- SiO2 on polar 4H-SiC surfaces, C atom (bonded to 4 Si at 1.85 to 2.14 Å; 3.0 Å from the defect's centre; 3.9 Å into the 4H-SiC from the interface at the Si face (0001) of 4H-SiC) at a C vacancy (charge -2; 6.4 Å into the 4H-SiC from the interface at the Si face (0001) of 4H-SiC) in a stack: HSE06 ΔSCF (remark: atoms' shifts narrowly missed their lab check; one small model of the interface) core-level C 1s binding-energy shift (relative to the mean line inside the 4H-SiC without the defect) -1.37 eV
- α-cristobalite SiO2(101) with 4.9 Q³ silanols/nm², Sb atom (in C6H18SbSi2Zn; bonded to Zn and 2 Si) of the adsorbed product of the step O-ZnCl* + Sb(SiMe3)3 → O-Zn(Sb(SiMe3)2)* + SiMe3Cl (earlier: ZnCl2 binds at O-H and loses Cl as HCl), coverage 0.61 per nm²: r2SCAN ΔSCF on r2SCAN+rVV10 geometries (remark: its lab check passed, but had no case like this; its calibration, in a metal, may not carry over; the product may have lower forms) core-level Sb 3d5/2 binding energy (from the vacuum level of the adsorbate-free surface, calibrated to one measured line) 533.20 eV
- N_O near the a-Al2O3/a-InGa3Zn2O8 interface, 1.1 Å into the amorphous InGa3Zn2O8 from interface 1, at a site bonded to 2 Ga + 1 In: HSE06 hybrid DFT (remark: one site in one model; this method missed its lab check) isotropic N-14 hyperfine coupling of the atom with the most spin (charge state 0) 32.7 MHz
- subsurface interstitial H under the Mo/Si-terminated tetragonal MoSi2(110) surface, 1.9 H atoms/nm², most stable site 2.15 to 4.3 Å deep: rev-vdW-DF2 vibrational frequency of H in the fixed host (lowest of three modes) 876 cm⁻¹, vibrational frequency of H in the fixed host (middle of three modes) 1138 cm⁻¹, vibrational frequency of H in the fixed host (highest of three modes) 1323 cm⁻¹
- tetragonal ordered AlSb0.5As0.5 in P-4m2, #115, Ru(Al), an ordered alloy: r2SCAN+rVV10 (remark: this charge state isn't settled) Bader charge of the Ru atom (defect charge -1) -0.13 e
- polar orthorhombic (Pca21) HfO2 with Y on 6.25% of the cation sites and compensating vacancies on 1.56% of the O sites, (111) film at 0% biaxial strain, one quasi-random Hf30Y2O63 cell, uniform polarization reversal with oxygen crossing the cation planes, through Pbcm: r2SCAN+rVV10 (remark: this method missed its lab check; real films switch at far lower fields) intrinsic coercive field from the path's steepest slope (forward) 19.1 MV/cm, intrinsic coercive field from the path's steepest slope (backward) 18.1 MV/cm
- F-terminated Si(100)-(2×1) (one F per dimer atom), etch step (*Si)2(*SiF)SiF + CF2(g) → (*Si)(*SiF)SiF-CF2-*Si (CF2 inserting into the Si-Si back bond), 1.18 nm² cell: r2SCAN+rVV10 change in the cell's outward dipole (at the transition state, from the surface before the step) 0.06 e Å, Hirshfeld charge of the reacting C atom (at the transition state) 0.10 e, change in the cell's outward dipole (with the products adsorbed, from the surface before the step) -0.08 e Å
- zinc-blende GaAs in F-43m, Cl on As's site, net spin 0 μB at charge +2 and 1 μB at charge +1: HSE06 hybrid DFT (remark: one charge is never the lowest (negative U); from an extrapolated curve; such barriers missed their lab check, and real ones can be far lower) classical capture barrier from the configuration-coordinate curves (hole capture at charge +1) 0.27 eV